Simulation summary

| compound | space group | system | observed | functional | surface energy γ [J m⁻²] |
|---|---|---|---|---|---|
| orthorhombic PtSi | - | (100) slab, 13.9 Å film | - | GGA-PBEsol | 1.73 |
| Sc2SnO5 | Cmcm | (001) slab, 5.2 Å film | - | rigid-ion Morse (force field) | 1.47 |
| ordered Sn0.5Ge0.5O2 | P-42_1m | (100) slab, 6.9 Å film | - | GGA-PBEsol | 1.10 |
| Al | Fm-3m | (111) surface, 11.6 Å film | Al (Fm-3m): mean surface energy = 0.98 J/m² | GGA-PBEsol | 0.98 |